{"formula": "Y4BiAs3", "sg": "Pm-3m", "xc": "PET-OMAD-S (machine-learned potential)", "B0 [GPa]": 74}
{"formula": "TiN", "sg": "Fm-3m", "case": "on the lattice of TiC", "xc": "PET-OMAD-S (machine-learned potential)", "B0 [GPa]": 189, "measured": "unstrained TiN (Fm-3m): bulk modulus 277 GPa"}